DFT results

Crystal  Symmetry  System  Functional  Result
Y4ZrN5  I4/m, tetragonal  -  HSE  near-Fermi-level density of states (DOS, window half-width ≈ 0.2 eV) 0.126 states/eV per atom
Nb4MnCrB4  P4/m, tetragonal  -  GGA-PBEsol  near-Fermi-level density of states (DOS, window half-width ≈ 0.2 eV) 0.451 states/eV per atom; shear modulus (VRH average) 197.5 GPa; polycrystalline Young's modulus (Hill) 479.9 GPa; C11 522.5 GPa; C12 142.6 GPa; C13 175.8 GPa
Cu4Zn5  I4/mmm  -  GGA-PBEsol  near-Fermi-level density of states (DOS, window half-width ≈ 0.2 eV) 0.211 states/eV per atom
SrMnP  P4/nmm, tetragonal  at 4.5 GPa  GGA-PBEsol  near-Fermi-level density of states (DOS, window half-width ≈ 0.2 eV) 0.591 states/eV per atom; spin polarization near EF -30.58 %; shear modulus (VRH average) 37.29 GPa; polycrystalline Young's modulus (Hill) 93.72 GPa; C11 147.5 GPa; C12 70.92 GPa